DFT results

The (100) surface of CuBiOTe in P4/nmm (10.0 Å film) was studied in PBE+rVV10L (remark: doubtful), where its near-Fermi-level density of states (DOS, window half-width ≈ 0.2 eV) equals 0.092 states/eV per atom. Within GGA-PBE, NiTiGe2 in Pmn2_1 is found to have a near-Fermi-level density of states (DOS, window half-width ≈ 0.2 eV) of 0.415 states/eV per atom. A (100) slab of W4BO in I-4m2 (6.5 Å film) was studied in GGA-PBE, where its near-Fermi-level density of states (DOS, window half-width ≈ 0.2 eV) equals 0.452 states/eV per atom. NiRuGe2 in P2_1 was studied in GGA-PBE (remark: doubtful), where its near-Fermi-level density of states (DOS, window half-width ≈ 0.2 eV) equals 0.210 states/eV per atom. The (111) surface of L12 ScIn3 in Pm-3m (7.7 Å film) was studied in GGA-PBE (remark: doubtful), where its near-Fermi-level density of states (DOS, window half-width ≈ 0.2 eV) equals 0.673 states/eV per atom. A (0001) slab of α-hafnium (17.7 Å film) was studied in GGA-PBEsol, where its near-Fermi-level density of states (DOS, window half-width ≈ 0.2 eV) equals 1.066 states/eV per atom. SnTi2N3Br in P4/mmm was studied in GGA-PBEsol, where its near-Fermi-level density of states (DOS, window half-width ≈ 0.2 eV) equals 0.453 states/eV per atom, its modulus of rigidity (Hill average) equals 91.07 GPa, its E_VRH equals 231.4 GPa, its c11 equals 396.9 GPa, its c12 equals 71.15 GPa and its c13 equals 70.44 GPa. Within LDA, rock-salt indium monotelluride is found to have a near-Fermi-level density of states (DOS, window half-width ≈ 0.2 eV) of 0.438 states/eV per atom. Within GGA-PBEsol, a (110) slab of Al5Ni2PtRu2 in P4/mmm (6.4 Å film) is found to have a near-Fermi-level density of states (DOS, window half-width ≈ 0.2 eV) of 0.515 states/eV per atom. SnSTe in P3m1 was studied in r2SCAN+rVV10, where its near-Fermi-level density of states (DOS, window half-width ≈ 0.2 eV) equals 0.231 states/eV per atom. A (11-20) slab of niobium phosphide in P-6m2 (4.9 Å film) was studied in r²SCAN, where its near-Fermi-level density of states (DOS, window half-width ≈ 0.2 eV) equals 0.978 states/eV per atom. Within r2SCAN+SOC, the (100) surface of WMo in C2/m (8.9 Å film) is found to have a near-Fermi-level density of states (DOS, window half-width ≈ 0.2 eV) of 0.729 states/eV per atom. A (10-10)-oriented film of vanadium phosphide (about 8 Å thick, with S for the outermost P) was studied in GGA-PBE, where its near-Fermi-level density of states (DOS, window half-width ≈ 0.2 eV) equals 0.915 states/eV per atom, its near-E_F spin polarization equals 17.64 % and its highest spin moment of any atom equals 1.040 Bohr magnetons. Within GGA-PBE, the (001) surface of alpha-Sn in Fd-3m (19.9 Å film, hydrogen-capped) (remark: doubtful) is found to have a near-Fermi-level density of states (DOS, window half-width ≈ 0.2 eV) of 0.023 states/eV per atom. A (11-20) slab of MoCrCN in P-6m2 (4.2 Å film) was studied in GGA-PBE (remark: doubtful), where its near-Fermi-level density of states (DOS, window half-width ≈ 0.2 eV) equals 0.798 states/eV per atom. Within GGA-PBE, SnGe in R-3m (remark: doubtful) is found to have a near-Fermi-level density of states (DOS, window half-width ≈ 0.2 eV) of 0.056 states/eV per atom. Within GGA-PBEsol, a (001) film of AuO2 (about 7 Å thick) is found to have a near-Fermi-level density of states (DOS, window half-width ≈ 0.2 eV) of 1.079 states/eV per atom. A (110) slab of TiHfN2 in P4/mmm (6.5 Å film) was studied in LDA, where its near-Fermi-level density of states (DOS, window half-width ≈ 0.2 eV) equals 0.443 states/eV per atom. A (11-20) slab of WZrC2 in P-6m2 (4.6 Å film) was studied in r²SCAN, where its near-Fermi-level density of states (DOS, window half-width ≈ 0.2 eV) equals 0.775 states/eV per atom. Within r²SCAN, a (100) slab of NiCoHfSi2 in I-4m2 (5.5 Å film) (remark: doubtful: the cell's symmetry or starting geometry may have kept it from a lower structure) is found to have a near-Fermi-level density of states (DOS, window half-width ≈ 0.2 eV) of 0.940 states/eV per atom. A (110) slab of NiPdFeMn in P4mm (5.7 Å film) was studied in r²SCAN, where its near-Fermi-level density of states (DOS, window half-width ≈ 0.2 eV) equals 0.578 states/eV per atom, its near-E_F spin polarization equals -47.97 % and its highest spin moment of any atom equals 4.176 Bohr magnetons. A (001)-oriented film of Mo2WSi6 (about 10 Å thick ({100} on the underlying tetragonal axes), with Ti for the outermost Mo) was studied in AM05, where its near-Fermi-level density of states (DOS, window half-width ≈ 0.2 eV) equals 0.575 states/eV per atom, its near-E_F spin polarization equals 10.42 % and its highest spin moment of any atom equals 0.264 Bohr magnetons. A (001) film of TiSi2 (about 11 Å thick, with Zr for the outermost Ti) was studied in GGA-PBE, where its near-Fermi-level density of states (DOS, window half-width ≈ 0.2 eV) equals 0.479 states/eV per atom. A (010) slab of Pd2RhIr in C2/m (5.4 Å film) was studied in LDA, where its near-Fermi-level density of states (DOS, window half-width ≈ 0.2 eV) equals 1.750 states/eV per atom.